DFT results

We ran r2SCAN-D4//ωB97X-D3(BJ) on the electron-induced heterolytic cleavage IrOBr$_{2}$ → IrOBr⁺ + Br⁻ in the gas phase (remark: not checked against measurements) and found that its thermochemical threshold E$_{th}$(0 K) is 9.20 eV.
When an intermediate species in the vapor-phase ligand exchange of AlCl3 with AlH(CH3)2 producing AlHCl2 and Al(CH3)2Cl (singlet spin state, old bonds retained alongside the new) is calculated with PW6B95-D3(BJ)//ωB97X-D3(BJ) (remark: not checked against measurements), the enthalpy change from the free reactants at 298 K is -152.8 kJ mol⁻¹.
We ran CCSD(T)//ωB97X-D3(BJ) on the gas-phase ion-pair formation e⁻ + Zr(NEt2) → Zr⁻ + NEt2⁺ (rearranged) + e⁻ (remark: not checked against measurements; a ground state's spin is unsure; an atom's spin-orbit lowering may be too small) and found that its thermochemical threshold E$_{th}$(0 K) is 8.41 eV.
When Au solute atom at the [001] symmetric tilt Σ5 (310) grain boundary in face-centred cubic Cu (0.81 nm² per solute atom) is calculated with DFT (PBEsol) (remark: the same calculation in r2SCAN missed its lab check), the segregation energy at the preferred site with respect to the substitutional position in bulk Cu (negative = exothermic) is -0.68 eV.
We ran DFT (PBEsol) on iridium (401) (Fm$\bar{3}$m, cubic) (stepped surface with (100) terraces, unreconstructed) (remark: not checked against measurements) and found that its E$_{vac}$ − E$_{F}$ is 5.35 eV. In the lab, Ir (A1 (fcc), Fm-3m) shows a work function of 5.03 eV (thermionic emission).
When Cu on Cd's site in zinc-blende CdTe (F-43m) (with the pure elements as reservoirs) is calculated with rev-vdW-DF2 with HSE06 band edges (remark: not checked against measurements), the formation energy with the Fermi level at midgap is 0.97 eV and the favored charge state for the Fermi level at the gap center is -1 e.
When N$_{\mathrm{O}}$ in α-quartz silica (q = 0, S = 1/2, approximately C1 symmetry) is calculated with hybrid DFT (HSE06), the net spin magnetization summed over all N sites is 0.88 electrons, the net spin magnetization summed over all O sites is 0.10 electrons and the net spin magnetization summed over all Si sites is 0.02 electrons.
When an O atom (bonded to 2 In and 2 Zn; 3.90 Å from the defect) at an O vacancy holding two H (charge 0; as two H on metals; the missing O was bonded to 1 In and 3 Zn; nearest metals Zn at 2.1 Å, Zn at 2.1 Å, Zn at 2.3 Å, In at 2.3 Å and Zn at 3.2 Å) in amorphous In-Zn oxide (In:Zn = 1:3) is calculated with LAK on r2SCAN geometries (remark: such values missed their lab check; a learned potential made the glass), the ¹⁷O quadrupolar coupling constant C_Q is -2.33 MHz.
When an O atom (bonded to 3 Ga at 1.85 to 1.96 Å) (the higher in coupling of 2 such) in a-InGaO (In:Ga = 1:5) (melt-quench model no. 1, without defects) is calculated with HSE06 on r2SCAN geometries (remark: such values missed their lab check; a learned potential made the glass), the ¹⁷O quadrupolar coupling constant C_Q is 5.14 MHz.
When interstitial H in wurtzite GaN (P63mc) (charge -1, no free-carrier scattering, 1e20 defects/cm³, averaged over directions) is calculated with r2SCAN + T-matrix and Boltzmann transport (remark: this method missed its lab check on dopants that give free carriers; the defect's scattering is probably a little low), the phonon thermal conductivity at 200 K is 238 W/m-K, the phonon thermal conductivity at 400 K is 121 W/m-K and the phonon thermal conductivity at 600 K is 82.8 W/m-K.
We ran LAK on r2SCAN geometries on an O atom (bonded to 3 Ga; 3.95 Å from the defect) at interstitial H (charge -1; as H on metal; nearest metals Ga at 1.5 Å, Ga at 1.9 Å, Ga at 2.9 Å, Ga at 3.2 Å and Ga at 3.3 Å) in amorphous Ga2O3 (remark: such values missed their lab check; a learned potential made the glass; usually not the lowest form at this charge) and found that its ¹⁷O quadrupolar coupling constant C_Q is 5.60 MHz.
We ran ωB97M-V/SMD//B3LYP-D4 on the second intermediate in the aqueous cleavage of the Zn-O bond of Zn(OH)(H2O)2-OIn(OH)2(H2O) (a cluster model of an oxide of In, Ga, Zn or Sn, such as IGZO or ITO) by oxalic acid (3 further explicit waters, etchant at 1 mol/L, a path on which the metal first binds the new group; at this point: with the bond whole and a new group other than water on the metal) and found that its WBI of the Zn–O bond to the leaving group is 0.16, its intrinsic atomic orbital (IAO) charge on the Zn center is 1.57 e and its IAO partial charge of the leaving oxygen atom is -1.02 e.
We ran B2GP-PLYP-D3(BJ)//ωB97X-D3(BJ) on the gas-phase dissociative ionization e⁻ + SiMe(OEt) → SiMe⁺ + OEt + 2 e⁻ (remark: not checked against measurements; a structure keeps a stray imaginary mode) and found that its thermochemical threshold E$_{th}$(0 K) is 11.65 eV.
We ran DFT (PBEsol) on off-center N on Pt's site in PtAl (P213) (remark: not checked against measurements; a host atom left its site as it relaxed) and found that its formation energy relative to the most stable N site in the extreme Pt-rich limit, where a native defect has zero formation energy is 0.95 eV, its formation energy relative to the most stable N site in the extreme Al-rich limit, where a native defect has zero formation energy is 0.00 eV and its ΔE$_{f}$ relative to the most stable N site (midpoint chemical potentials) is 0.00 eV.
When one Cu adatom on O/TiN(111) (θ_O = 1 ML, O on the sites of the next N layer) is calculated with RPBE (remark: the same calculation in r2SCAN+rVV10 missed its lab check on metal adatoms; an idealized termination), the E$_{ads}$ (vs. isolated atom, negative = bound) is -1.081 eV.
We ran r2SCAN ΔSCF on r2SCAN+rVV10 geometries on a surface Ga atom (bonded to 4 O; 1.2 Å below the surface's top heavy atom; one of 4 alike) of pristine am-InGaZnO$_{4}$ surface (remark: its lab check passed, but had no case like this; one small patch, and a learned potential made the glass) and found that its Ga 2p3/2 binding energy shift relative to the substrate peak is 0.16 eV, its initial-state contribution to the Ga 2p3/2 core-level shift relative to the substrate peak is -0.13 eV and its final-state contribution to the Ga 2p3/2 core-level shift relative to the substrate peak is 0.29 eV.
When L12 Cu$_{3}$Pd is calculated with LAK (remark: not checked against measurements), the ρ₀λ figure of merit in the constant-mean-free-path approximation is 8.09 ×10⁻¹⁶ Ω m².
We ran DFT (r2SCAN) on an In atom (with a share of the trapped electrons; neighbours O at 2.02, 2.16, 2.38 and 2.53 Å; nearest metal In at 2.94 Å; 1.75 Å from the defect) at an O vacancy (charge 0; the missing O was bonded to 4 In; nearest metals In at 1.7 Å, In at 2.1 Å, In at 2.5 Å, In at 2.6 Å and Ga at 3.8 Å) in a-InGaO (In:Ga = 1:1) (remark: not checked against measurements; a learned potential made the glass; includes a lasting rearrangement of the glass; with the core hole its sign may differ) and found that its In 1s BE shift (initial state only) vs. mean In BE of the defect-free film is 0.03 eV and its initial-state ΔBE(In 1s) vs. the same atom without the defect is 0.09 eV.
We ran transition-state theory on r2SCAN+rVV10 on the reaction MoCl5 → MoCl4* + Cl* at a full inhibitor layer of bis(dimethylamino)dimethylsilane (bound by SiMe2(NMe2)2 + H* → SiC4H12N* + C2H7N; 2.3 per nm²) on hydroxylated m-ZrO$_{2}$($\bar{1}$11) surface (4.5 bridging OH/nm²) (lateral cell area 1.33 nm², under 10 Pa of gas) (remark: not checked against measurements; from a constrained structure, not a true saddle; the final products' energy is unknown; the reference layer relaxed to a lower form; with estimated vibrations) and found that its log10 of the net rate per site in s⁻¹ at 250 °C, ignoring competing reactions is -32.7, its log10 of the net rate per site in s⁻¹ at 400 °C, ignoring competing reactions is -25.5 and its log10 of the net rate per site in s⁻¹ at 550 °C, ignoring competing reactions is -20.9.
When Hf-substitutional W in freestanding ML 1T-HfSe$_{2}$ is calculated with r2SCAN+rVV10 (remark: not checked against measurements), the formation energy when neutral (from bcc W and hcp Hf) is 4.41 eV.
We ran HISS on an O vacancy with added NH near the interface of amorphous HfO2 on amorphous In3GaZn2O8 (0.5 Å into the amorphous In3GaZn2O8 from interface 1) (remark: one site in one model; a metastable level in HSE06; the passivant doesn't stay bonded at the defect; includes a wider rearrangement of the stack; the same calculation in HSE06 missed its lab check) and found that its thermodynamic charge-state transition energy (+4/+3) measured from the valence band top of amorphous In$_{3}$GaZn$_{2}$O$_{8}$ is 1.65 eV, its thermodynamic charge-state transition energy (+3/+2) measured from the valence band top of amorphous In$_{3}$GaZn$_{2}$O$_{8}$ is 1.73 eV and its thermodynamic charge-state transition energy (+2/+1) measured from the valence band top of amorphous In$_{3}$GaZn$_{2}$O$_{8}$ is 1.58 eV.
When gaseous SiCl3I⁻ (doublet, anion of: trichloroiodosilane) is calculated with ωB97X-D3(BJ), the maximum Cl–Si–I valence angle is 150 °.
We ran r2SCAN+rVV10 on the reaction Ta-O + HF → Ta-F + H-O of one molecule with one Ta-O bond in amorphous phase of Ta$_{2}$O$_{5}$ (one bond chosen as representative, 2.07 Å long, coordination 6 O at the attacked Ta and 3 Ta at the leaving O, angles to the bond at that O 106° and 106°) (remark: a learned potential made the glass; other bonds change too; the attacked bond doesn't fully break; a higher saddle may lie on the way) and found that its zero-point energy (ZPE) contribution to the transition state energy, referenced to the isolated molecule and the empty glass is -0.01 eV.
We ran PBEsol (partly with r2SCAN force constants) + T-matrix and Boltzmann transport on Pd$_{\mathrm{In}}$ in bixbyite indium oxide (Ia$\bar{3}$, cubic) (S$_{6}$ site of the In sublattice, net charge +1, 1x10^20 defects per cm^3, ignoring scattering by free electrons and holes) (remark: the same calculation in r2SCAN missed its lab check on dopants that give free carriers; the defect's scattering is probably a little low) and found that its average phonon-defect scattering rate at 0.5 THz is 0.022 ns⁻¹, its average phonon-defect scattering rate at 1 THz is 0.30 ns⁻¹, its average phonon-defect scattering rate at 1.5 THz is 1.2 ns⁻¹, its average phonon-defect scattering rate at 2 THz is 3.6 ns⁻¹, its average phonon-defect scattering rate at 3 THz is 25 ns⁻¹ and its average phonon-defect scattering rate at 4 THz is 39 ns⁻¹.
We ran harmonic transition-state theory on r2SCAN+rVV10//rev-vdW-DF2 on the surface reaction BN(ads) → B(ads) + N(ads) on Ni/Si-terminated NiSi(111) (remark: the same calculation in rev-vdW-DF2 missed its lab check on barriers; the barrier may be far too high, as the path may not begin at the reactant's lowest pose) and found that its lg(k$_{fwd}$/s⁻¹) at 200 °C is -3.8, its lg(k$_{fwd}$/s⁻¹) at 300 °C is -0.8 and its lg(k$_{fwd}$/s⁻¹) at 400 °C is 1.3.
We ran harmonic transition-state theory on r2SCAN+rVV10//rev-vdW-DF2 on the reaction Ir(CH2CHCH2)2(CH2CCH2)* → Ir(CH2CHCH2)2* + CH2CCH2* on Si-terminated IrSi(011) (axes b < a < c) (remark: the same calculation in rev-vdW-DF2 missed its lab check on barriers; the barrier may be far too high, as the path may not begin at the reactant's lowest pose; no saddle was found on the path) and found that its lg(k$_{fwd}$/s⁻¹) at 200 °C is 5.5, its lg(k$_{fwd}$/s⁻¹) at 300 °C is 7.1, its lg(k$_{fwd}$/s⁻¹) at 400 °C is 8.3 and its base-10 logarithm of the per-site reverse rate constant in s⁻¹ at 300 °C and unit coverages is 6.0.
When Cu on Al's site in YAl3N4 (Cm) (an ordered alloy, on the 2a site with 4 N neighbours at a mean 1.96 Å) is calculated with DD-RSH-CAM, the distance between Cu and its nearest neighbor N in the +4 charge state is 1.90 angstrom, the off-center displacement of Cu (charge state +4) is 0.87 angstrom, the distance between Cu and its nearest neighbor N in the +3 charge state is 1.89 angstrom, the off-center displacement of Cu (charge state +3) is 0.74 angstrom, the distance between Cu and its nearest neighbor N in the -1 charge state is 1.97 angstrom and the off-center displacement of Cu (charge state -1) is 0.46 angstrom.
When the reactant complex of the gas-phase ligand exchange ScCp2Cl + BH3 → ScHCp2 + BH2Cl (multiplicity = 1) is calculated with ωB97X-D3(BJ), the B–Cl distance (bond formed in the reaction) is 4.07 angstrom and the Mayer bond order for the boron–chlorine bond established in the course of the reaction is 0.00.
We ran harmonic transition-state theory on rev-vdW-DF2 on the decomposition of surface-bound BH$_{2}$ to surface-bound BH and hydrogen adatom on Mo(111) (remark: this method missed its lab check on barriers) and found that its lg(k$_{fwd}$/s⁻¹) at 200 °C is 8.8, its lg(k$_{fwd}$/s⁻¹) at 300 °C is 9.6, its lg(k$_{fwd}$/s⁻¹) at 400 °C is 10.2 and its base-10 logarithm of the per-site reverse rate constant in s⁻¹ at 300 °C and unit coverages is 9.0.
When an In atom (neighbours O at 2.07, 2.12, 2.15, 2.30 and 2.34 Å; H at 2.05 Å; nearest metal Zn at 3.04 Å; 2.05 Å from the defect) at an O vacancy holding one H (charge 0; as H on metal; the missing O was bonded to 1 In, 1 Ga and 2 Zn; nearest metals Zn at 1.7 Å, Zn at 1.9 Å, Ga at 2.2 Å, In at 2.3 Å and Zn at 2.8 Å) in amorphous In-Ga-Zn-O (In:Ga:Zn = 1:3:6) is calculated with LAK on r2SCAN geometries (remark: a learned potential made the glass; it may ionize in a larger cell; this form is never the stable one in HSE06), the s-projected atomic spin population (PAW sphere) is 0.005 electrons, the on-site p spin magnetisation within the PAW radius is 0.006 electrons and the atomic d spin population ρ$_{d}$ within the PAW radius is 0.003 electrons.
When an ordered monolayer of the carboxylic acid C9H18O2 (R-COOH → RCOO* + ½ H2, R = octyl) on Ta(110) (clean surface) (molecules packed at 3.72 per nm², 2 to a cell) is calculated with rev-vdW-DF2 (remark: not checked against measurements; a carboxylate has bent over, and binds through its carbon too), the average reaction energy per adsorbate (uncoated surface and gas as reference, negative = favourable) is -4.05 eV and the reaction energy per unit area relative to the uncoated surface and gas-phase molecules (negative = favorable) is -15.1 eV/nm².
When the Σ11 (332)[1-10] symmetric tilt grain boundary in fcc Al is calculated with r2SCAN + Landauer transport (remark: this method missed its lab check), the AR is 0.366 fΩ m², the electron reflection coefficient R (mean) is 33.7 % and the Landauer conductance per unit cross-sectional area is 0.9215 ×10¹⁵ S/m².